First-principles data

Ba₂ZrMnO₆ (space group Fm3̄m) / DFT-r2SCAN / calculated gap between filled and empty bands at the mesh's k-points, which can be wider than the band gap (0 if under 0.1 eV): 2.16 eV
Ag2Nb8O21 (space group C2/m) / DFT-PBEsol / formation energy: -2.5 eV per atom
WHfCN (space group P4/mmm) / DFT-PBEsol / bulk modulus: 320 GPa
GeC (germanium carbide) (space group P3m1), -3% biaxial strain in the (0001) plane / DFT-r2SCAN / mean electron effective mass: 0.67 electron masses